Simulation summary

Task: estimate the r2SCAN meta-GGA result for strontium zirconate (space group Cmcm, orthorhombic) (shear strain of +5.4% between the [100] and [001] directions).
Answer: electron effective mass 0.62 m_0

Q: What does DFT-LDA give for ZnAs2Te (space group R3m) (+0.5% biaxial strain in the (0001) plane)?
A: The electron effective mass is 0.19 m_0.

Task: estimate the DFT-LDA result for LiNbPtZn (space group F-43m, cubic).
Answer: electron effective mass 0.20 m_0

Q: What does rev-vdW-DF2 give for lead sulfide (space group P6_3mc, hexagonal) (under biaxial strain of +2% in the (0001) plane, other dimensions fixed) (remark: doubtful: the gap is so narrow that the bands may be inverted)?
A: The electron effective mass is 0.18 m_0.
As measured, PbS (Fm-3m) has an electron mass of 0.16 m_e (300 K, n-type, 1-17e17 cm-3, apparent Faraday mass assuming spherical energy surfaces, Faraday rotation).

Task: estimate the MS1 result for Zn2P2O7 (space group P21/c).
Answer: electron effective mass 0.43 m_0

Task: estimate the HSE06+D3 result for HgSe (space group Pnma).
Answer: electron effective mass 0.42 m_0
As measured, HgSe (zinc blende, F-43m) has an electron mass of 0.03 m_e.

Q: What does optB88-vdW give for Cu2ZnTiS4 (space group I-4, tetragonal)?
A: The electron effective mass is 0.80 m_0.

Q: What does HSE06+D3(BJ) give for beta-oxygen (remark: doubtful)?
A: The electron effective mass is 3.25 m_0.

Task: estimate the HSE06 hybrid DFT result for SbGa3S4Te2 (space group Cm, monoclinic).
Answer: electron effective mass 0.89 m_0

Task: estimate the HSE06 hybrid DFT result for InAl5P2As4 (space group P3m1, trigonal) (P = 2 GPa).
Answer: electron effective mass 0.33 m_0

Q: What does r2SCAN+rVV10 give for SnSSe (space group P6_3mc, hexagonal)?
A: The electron effective mass is 0.33 m_0.

Task: estimate the vdW-DF3-opt1 result for ordered Mg0.25Cd0.75S0.25Se0.75 (space group P3m1, trigonal).
Answer: electron effective mass 0.10 m_0

Q: What does DFT (PBEsol) give for B5PAs4 (space group R3m, rhombohedral)?
A: The electron effective mass is 0.30 m_0.

Task: estimate the HSE12s result for ScNi2TaO6 (space group R3).
Answer: electron effective mass 1.98 m_0

Task: estimate the r2SCAN meta-GGA result for Mg2SnZnO4 (space group P2/m) (at 16 GPa) (remark: doubtful: the gap is so narrow that the bands may be inverted).
Answer: electron effective mass 0.39 m_0

Q: What does r2SCAN meta-GGA give for Cd6S2SeTe3 (space group Cm, monoclinic)?
A: The electron effective mass is 0.10 m_0.

Task: estimate the DFT (PBEsol) result for BaBi2O6 (space group P-31m) (at 7.5 GPa).
Answer: electron effective mass 0.43 m_0

Task: estimate the rMGGAC result for hexagonal zinc telluride (space group P6_3mc, hexagonal) (+2% strain along the [11-20] axis, no transverse cell relaxation).
Answer: electron effective mass 0.24 m_0
When unstrained ZnTe (F-43m) is measured, the electron mass is 0.12 m_e (weighted average over directions).

Task: estimate the r2SCAN meta-GGA result for B3 beryllium sulfide (-2% isotropic strain within the (001) plane).
Answer: electron effective mass 0.36 m_0

Task: estimate the r2SCAN meta-GGA result for B-type yttrium oxide.
Answer: electron effective mass 1.13 m_0

Task: estimate the WC result for AuGaOS (space group P2_1/c, monoclinic).
Answer: electron effective mass 0.70 m_0

Task: estimate the DFT (PBEsol) result for NiTiO3 (space group R32) (remark: not the ground state).
Answer: electron effective mass 2.04 m_0

Q: What does PBEsol+D3(BJ) give for ordered AlSeBr0.25Cl0.25I0.5 (space group P1, triclinic) (constrained to the Al4Te4BrClI2 lattice) (remark: doubtful)?
A: The electron effective mass is 0.59 m_0.

Task: estimate the r2SCAN+D3(BJ)-ATM result for C6H11NSe5 (space group P1, triclinic) (P = 8 GPa).
Answer: electron effective mass 1.07 m_0